First-principles data

Formula, Space group, Method, Result
BaAgIn2, "R-3m, no. 166", DFT-r2SCAN, unscreened Drude plasma energy 4.16 eV; minimum Drude plasma frequency over polarization directions 2.23 eV; lowest bulk plasmon energy 9.63 eV; plasmonic FOM (−Re ε/Im ε) at 633 nm 0.02; total solar absorptance of an opaque surface 47 %; T_vis of a 10 nm film 45 %
LiScPtIn, F-43m, DFT-r2SCAN, unscreened Drude plasma energy 4.25 eV; lowest bulk plasmon energy 1.27 eV; width of the transparency window above the plasmon 0.00 eV; total solar absorptance of an opaque surface 53 %; T_vis of a 10 nm film 22 %; average interband contribution to Im(ε) in the 800–2500 nm range 4.6
Ti6Ru5Ir, "Immm, no. 71", DFT-r2SCAN, unscreened Drude plasma energy 4.14 eV; minimum Drude plasma frequency over polarization directions 4.05 eV; lowest bulk plasmon energy 11.08 eV; total solar absorptance of an opaque surface 44 %; T_vis of a 10 nm film 11 %; bandwidth of hyperbolic dispersion 0.00 eV
Nb2MnFe3, "P63/mmc, no. 194", DFT-r2SCAN, unscreened Drude plasma energy 2.23 eV; minimum Drude plasma frequency over polarization directions 1.79 eV; lowest bulk plasmon energy 9.58 eV; plasmonic FOM (−Re ε/Im ε) at 633 nm 0.10; total solar absorptance of an opaque surface 36 %; T_vis of a 10 nm film 15 %